DFT results

| Crystal | Symmetry | System | Theory | Result |
|---|---|---|---|---|
| SrGeOSe₂ | P2₁2₁2₁, no. 19 | - | r²SCAN+rVV10 | formation energy -1.66 eV per atom |
| Sc-Pd-Sn compound Sc₂Pd₃Sn₂ | R3m, no. 160 | (11-20) surface plane, 9.1 Å thin film | DFT (r2SCAN) | work function 3.97 eV |
| Pd-Au-Ga compound Pd₃Au₃Ga₂ | P-62m, no. 189 | - | DFT (r2SCAN) | lattice constant a 6.994 Å; lattice constant c 2.992 Å |
| Pd-Ag compound Pd₇Ag₅ | Pmm2, no. 25 | Pt atom occupying a Pd lattice site (site 1 of 5), 1 of 21 replaced | r²SCAN+SOC | density of states within about 0.4 eV of the Fermi level 0.754 states/eV per atom |